Calculated properties

We ran DFT-PBEsol on SrZn5 (space group P6/mmm) and found that its minimum eigenvalue of the electron-phonon resistivity tensor ρe-ph at 300 K is 11.23 uOhm cm, its ρ_max/ρ_min over crystal directions is 1.55, its resistivity due to phonon scattering at 77 K, calculated with Ziman's formula is 2.80 uOhm cm, its phonon-limited temperature coefficient of resistivity α (300 K) is 0.35 % per K, its Drude relaxation time at 300 K is 9.3 fs and its DFT-PBEsol intraband plasma frequency is 5.99 eV.